{"formula": "Nb2PdS6", "sg": "C2/m, #12", "case": "2D sheet, layer number N = 1", "xc": "PET-OMAD-S (machine-learned potential)", "remark": "doubtful: it includes the strain energy of another functional's geometry", "ΔHf [eV atom⁻¹]": -0.88}